Calculated properties

PET-OMat-S (machine-learned potential) run on TiRuBi2O6 (R-3) finished: volume = 12.3 Å3/atom
PBEsol run on ordered Sc0.5Al0.5N (P3m1) finished: computed Eg^dir = 3.270 eV
SevenNet-0 (machine-learned potential) run on PdPtSi (F-43m) (remark: without LO-TO splitting) finished: top zone-centre optical mode = 290 cm^-1
HSE06@PBE run on HfSSe, two-dimensional crystal finished: computed band-gap energy = 1.68 eV
PBE0@PBE run on ordered In0.75Al0.25N (Pm), -1.5% biaxial strain in the (100) plane finished: computed band-gap energy = 1.98 eV
PBE run on nickel tungstate (P2/c), +0.75% biaxial strain in the (001) plane finished: magnetization M = 0.33 μ_B/atom
r2SCAN run on VZnInO4 (P2221) finished: maximum atom-resolved spin moment = 1.840 μ_B
GW (G0W0@PBE) run on sodium yttrium fluoride (R-3m), on the lattice of NaInF4 finished: computed Eg^dir = 10.80 eV
PBEsol run on In2GaAlO6 (Cm) finished: volume = 11.7 Å3/atom
PET-OMat-S (machine-learned potential) run on MoReO6 (P4/mmm) finished: polycrystalline shear modulus in the Voigt-Reuss-Hill approximation = 132.8 GPa, Hill Young's modulus EH = 329.7 GPa, stiffness matrix element C11 = 563.0 GPa, stiffness matrix element C12 = 45.88 GPa, stiffness matrix element C13 = 37.98 GPa, stiffness matrix element C33 = 545.2 GPa
MACE-MPA-0 (machine-learned potential) run on NiPtFe2 (P4mm), +2% uniaxial strain along [001] finished: strain-induced change in total energy = 3.262 meV per atom, stress along the uniaxial loading direction (positive for tension) = 4.078 GPa
PBE run on CuIrMn2 (Pmmm), +2.4% uniaxial strain along [100], other dimensions held finished: density of electronic states g(E) within roughly 0.4 eV on either side of the Fermi level = 0.683 states/eV per atom, maximum atom-resolved spin moment = 3.095 μ_B, strain-induced change in total energy = 6.251 meV per atom, stress along the uniaxial loading direction (positive for tension) = 6.315 GPa
PBEsol run on NbP (P-6m2), +0.5% biaxial strain in the (0001) plane finished: volume = 15.7 Å3/atom
LDA run on MnCu2Br6, two-dimensional crystal, +0.75% biaxial strain in its plane finished: maximum atom-resolved spin moment = 3.218 μ_B
LDA run on YHF (F-43m), at 12 GPa (remark: doubtful) finished: lowest optical-branch frequency at the BZ center (negative for an imaginary mode) = 385.2 cm^-1
MACE-MPA-0 (machine-learned potential) run on ordered W0.5Mo0.5 (Ama2), +1.6% biaxial strain in the (010) plane finished: volume = 16.2 Å3/atom